DFT results

β-phase Si₃N₄(0001) covered by 6.0 OH and 6.0 NH per nm², tetrakis(dimethylamido)molybdenum adsorbed, A = 1.50 nm² per cell by transition-state theory on rev-vdW-DF2//r²SCAN+rVV10 (remark: not checked against measurements; the slab has a lower form) → E_a(molecular desorption, 250 °C) in the Arrhenius rate law 0.73 eV, log10[k_des,mol (s⁻¹)] at 150 °C 9.2, log10[k_des,mol (s⁻¹)] at 250 °C 10.8, log10[k_des,mol (s⁻¹)] at 350 °C 11.9, log10[k_des,mol (s⁻¹)] at 450 °C 12.7
bare W(110), MoCl5 adsorbed on a full inhibitor layer of C6H6 (bound by C6H6 → C6H5* + ½ H2; 2.7 per nm²), less one molecule per cell,, 1.48 nm² cell by transition-state theory on optB88-vdW//r²SCAN+rVV10 (remark: not checked against measurements; with estimated vibrations) → E_a(molecular desorption, 400 °C) in the Arrhenius rate law 5.26 eV, log10[k_des,mol (s⁻¹)] at 250 °C -32.0, log10[k_des,mol (s⁻¹)] at 400 °C -20.7, log10[k_des,mol (s⁻¹)] at 550 °C -13.6
methyl-terminated amorphous SiO₂ with residual OH (2.8 Si-CH₃ and 1.4 OH per nm²), a model of SiOCH, N,N-dimethylaniline adsorbed, A = 1.45 nm² per cell by transition-state theory on ωB97M-V//r²SCAN+rVV10 (remark: not checked against measurements; one patch of a glass that a learned potential made; the slab may have a lower form) → E_a(molecular desorption, 250 °C) in the Arrhenius rate law 0.88 eV, log10[k_des,mol (s⁻¹)] at 150 °C 7.8, log10[k_des,mol (s⁻¹)] at 250 °C 9.8, log10[k_des,mol (s⁻¹)] at 350 °C 11.2, log10[k_des,mol (s⁻¹)] at 450 °C 12.1
native cobalt oxide, modelled as wurtzite CoO(0001) with 5.7 bridging OH/nm², butylphosphonic acid adsorbed, A = 1.40 nm² per cell by transition-state theory on rev-vdW-DF2//r²SCAN+rVV10 (remark: not checked against measurements; this method nearly closes the oxide's gap) → E_a(molecular desorption, 250 °C) in the Arrhenius rate law 1.75 eV, log10[k_des,mol (s⁻¹)] at 150 °C 0.0, log10[k_des,mol (s⁻¹)] at 250 °C 4.0, log10[k_des,mol (s⁻¹)] at 350 °C 6.7, log10[k_des,mol (s⁻¹)] at 450 °C 8.7
pristine (100) surface of TiN, bis(cyclopentadienyl)ruthenium adsorbed on a full inhibitor layer of bis(dimethylamino)dimethylsilane (bound by SiMe2(NMe2)2 → SiC4H12N* + C2H6N*; 1.1 per nm²), A = 1.78 nm² per cell by transition-state theory on r²SCAN+rVV10 (remark: not checked against measurements; its electronic state is in doubt; with estimated vibrations) → E_a(molecular desorption, 250 °C) in the Arrhenius rate law 0.53 eV, log10(ν_des / s⁻¹) for desorption of the intact molecule at 250 °C 16.3, log10[k_des,mol (s⁻¹)] at 150 °C 10.0, log10[k_des,mol (s⁻¹)] at 250 °C 11.2, log10[k_des,mol (s⁻¹)] at 350 °C 12.0
pristine amorphous HfO₂, HfCl4 adsorbed, A = 1.19 nm² per cell by transition-state theory on r²SCAN+rVV10 (remark: one patch of a glass that a learned potential made; the adsorbed molecule has a nearly broken bond) → E_a(molecular desorption, 250 °C) in the Arrhenius rate law 3.60 eV, log10(ν_des / s⁻¹) for desorption of the intact molecule at 250 °C 17.2, log10[k_des,mol (s⁻¹)] at 150 °C -25.7, log10[k_des,mol (s⁻¹)] at 250 °C -17.5, log10[k_des,mol (s⁻¹)] at 350 °C -11.9, log10[k_des,mol (s⁻¹)] at 450 °C -8.0
amorphous Ta2O5 with 4.7 OH per nm², HfCl4 adsorbed on a full inhibitor layer of (dimethylamino)trimethylsilane (bound by SiMe3(NMe2) + H* → SiC3H9* + C2H7N; 3.9 per nm²), less one molecule per cell,, 1.27 nm² cell by transition-state theory on HSE06-D3(BJ)//r²SCAN+rVV10 (remark: not checked against measurements; one patch of a glass that a learned potential made; the slab has a lower form; with estimated vibrations) → E_a(molecular desorption, 250 °C) in the Arrhenius rate law 0.98 eV, log10[k_des,mol (s⁻¹)] at 150 °C 5.8, log10[k_des,mol (s⁻¹)] at 250 °C 8.0, log10[k_des,mol (s⁻¹)] at 350 °C 9.5
clean (0001) surface of ruthenium, trimethylaluminium adsorbed on a full inhibitor layer of acetic acid (bound by AcOH → C2H3O2* + ½ H2; 7.6 per nm²), A = 1.57 nm² per cell by transition-state theory on optB88-vdW//r²SCAN+rVV10 (remark: not checked against measurements; the inhibitors move aside, over an unknown barrier; with estimated vibrations) → E_a(molecular desorption, 250 °C) in the Arrhenius rate law 0.80 eV, log10[k_des,mol (s⁻¹)] at 150 °C 8.9, log10[k_des,mol (s⁻¹)] at 250 °C 10.8, log10[k_des,mol (s⁻¹)] at 350 °C 12.0
clean (111) surface of copper, (dimethylamino)dimethyl(3,3,3-trifluoropropyl)silane adsorbed, A = 0.88 nm² per cell by transition-state theory on r²SCAN+rVV10 (remark: crowded by its periodic images) → E_a(molecular desorption, 250 °C) in the Arrhenius rate law 1.06 eV, log10(ν_des / s⁻¹) for desorption of the intact molecule at 250 °C 19.3, log10[k_des,mol (s⁻¹)] at 150 °C 6.6, log10[k_des,mol (s⁻¹)] at 250 °C 9.0, log10[k_des,mol (s⁻¹)] at 350 °C 10.7, log10[k_des,mol (s⁻¹)] at 450 °C 11.8
a-Al₂O₃ slab with 7.2 surface OH per nm², Mo(CO)6 adsorbed on a full inhibitor layer of HCOOH (bound by HCOOH + OH* → CHO2* + H2O; 4.5 per nm²), less one molecule per cell,, A = 1.11 nm² per cell by transition-state theory on r²SCAN+rVV10 (remark: not checked against measurements; one patch of a glass that a learned potential made; the slab has a lower form; with estimated vibrations) → E_a(molecular desorption, 250 °C) in the Arrhenius rate law 0.57 eV, log10(ν_des / s⁻¹) for desorption of the intact molecule at 250 °C 16.4, log10[k_des,mol (s⁻¹)] at 150 °C 9.6, log10[k_des,mol (s⁻¹)] at 250 °C 11.0, log10[k_des,mol (s⁻¹)] at 350 °C 11.8
a-WO₃ surface (4.1 OH nm⁻²) representing the native oxide of tungsten, MoCl5 adsorbed on a full inhibitor layer of (dimethylamino)trimethylsilane (bound by SiMe3(NMe2) + H* → SiC3H9* + C2H7N; 2.7 per nm²), less one molecule per cell,, A = 1.46 nm² per cell by transition-state theory on HSE06-D3(BJ)//r²SCAN+rVV10 (remark: not checked against measurements; one patch of a glass that a learned potential made; with estimated vibrations) → E_a(molecular desorption, 400 °C) in the Arrhenius rate law 0.91 eV, log10[k_des,mol (s⁻¹)] at 250 °C 8.5, log10[k_des,mol (s⁻¹)] at 400 °C 10.5, log10[k_des,mol (s⁻¹)] at 550 °C 11.7
clean (110) surface of molybdenum, MoO2Cl2 adsorbed on a full inhibitor layer of trimethoxy(propyl)silane (bound by Si(nPr)(OMe)3 → SiC5H13O2* + CH2O* + ½ H2; 2.0 per nm²), A = 1.54 nm² per cell by transition-state theory on optB88-vdW//r²SCAN+rVV10 (remark: not checked against measurements; it binds more strongly between the inhibitors; the adsorbed precursor is ionized, so this holds only at about one per cell; with estimated vibrations) → E_a(molecular desorption, 400 °C) in the Arrhenius rate law 1.03 eV, log10[k_des,mol (s⁻¹)] at 250 °C 6.4, log10[k_des,mol (s⁻¹)] at 400 °C 8.7, log10[k_des,mol (s⁻¹)] at 550 °C 10.1